Crystal & Case & Functional & Remark & Preferred charge state with E$_F$ at the top of the valence band of orthorhombic HfO$_2$ [e] & Favored charge state at E$_F$ = E$_C$ of orthorhombic HfO$_2$ [e] \\
\hline
H atom in an interstitial position near the boundary between orthorhombic HfO$_2$(100) and amorphous SiO$_2$ & 3.5 Å into the orthorhombic HfO2 from interface 1, bonded to 1 O at charge +1, bonded to 3 Hf at charge -1 & HISS & one site in one model; shallow levels aren't counted & 1 & -1 \\
H atom in an interstitial position near the boundary between orthorhombic HfO$_2$(100) and amorphous Al$_2$O$_3$ & 0.7 Å into the orthorhombic HfO2 from interface 1, bonded to 1 O at charge +1, bonded to 2 Hf at charge -1 & HISS & one site in one model; shallow levels aren't counted; its depth differs with its charge & 1 & -1 \\